Calculated properties

cristobalite-like boron phosphate by HSE03 -> theoretical energy gap 9.25 eV
Cd3GeN (No. 221) by PET-OMat-S (machine-learned potential) (remark: without LO-TO splitting) -> top zone-centre optical mode 342 1/cm